{"compound": "OH-terminated α-cristobalite SiO2(101) (4.9 single silanols/nm²)", "system": "etch step (*NH)(*O)2SiF + HF(g) + NH3(g) → (*O)2SiF2···*NH2 + NH3(g) (HF adding across the Si-N back bond, with NH3 as the proton's relay; NH in place of one of the site's O neighbours), 1.63 nm² cell", "method": "transition-state theory on rev-vdW-DF2//r2SCAN+rVV10", "remark": "r2SCAN+rVV10 missed its lab check on barriers; a higher saddle may lie on the way; the products lie above the transition state; the saddle covers only a later part of the step", "log10 of the rate coefficient in s⁻¹ for crossing the activation barrier from the adsorbed state, 25 °C": 2.3, "log10 of the rate coefficient in s⁻¹ for crossing the activation barrier from the adsorbed state, 250 °C": 6.7, "log10 of the rate coefficient in s⁻¹ for crossing the activation barrier from the adsorbed state, 600 °C": 9.1}
{"compound": "bare TiN film surface, (100) orientation", "system": "reaction AlCl3 → AlCl2* + Cl* (dissociative adsorption), 1.16 nm² cell", "method": "transition-state theory on RPBE//r2SCAN+rVV10", "remark": "r2SCAN+rVV10 missed its lab check on barriers; its electronic state is in doubt", "lg(k/s⁻¹), adsorbed state → TS, at 100 °C": -4.4, "lg(k/s⁻¹), adsorbed state → TS, at 200 °C": -0.8, "lg(k/s⁻¹), adsorbed state → TS, at 300 °C": 1.5, "lg(k/s⁻¹), adsorbed state → TS, at 400 °C": 3.2}
{"compound": "H-terminated Si0.5Ge0.5(100)-(2×1) with one H per dimer atom", "system": "etch step (*Si)Ge(OH)3 + H2O(g) + H2O(g) → *SiH + Ge(OH)4(g) + H2O(g) (H2O breaking the last Ge-Si back bond, with a second H2O as the proton's relay; once the site has reacted with 2 H2O), at the Ge that starts bonded to O at 1.78, O at 1.79, O at 1.80 and Si at 2.39 Å, whose 2.39 Å bond breaks, 1.22 nm² cell", "method": "transition-state theory on r2SCAN+rVV10", "remark": "this method missed its lab check on barriers; a lower path may exist; one random arrangement of the alloy", "log₁₀[k(25 °C)/s⁻¹] for reaction from the adsorbed complex": -20.2, "log₁₀[k(250 °C)/s⁻¹] for reaction from the adsorbed complex": -6.3, "log₁₀[k(600 °C)/s⁻¹] for reaction from the adsorbed complex": 1.0}
{"compound": "(2×2) N-adatom reconstruction of GaN(0001) (otherwise H-covered)", "system": "reaction OH* + H* → H2O(g) (recombinative desorption) at an adatom and the nearest rest atom (N-H and Ga-OH), 1.05 nm² cell", "method": "transition-state theory on r2SCAN+rVV10", "remark": "this method missed its lab check on barriers; the products lie above the transition state; the saddle may be that of another motion", "log k (base 10, s⁻¹), 700 °C": -0.5, "log k (base 10, s⁻¹), 900 °C": 1.8, "log k (base 10, s⁻¹), 1100 °C": 3.4}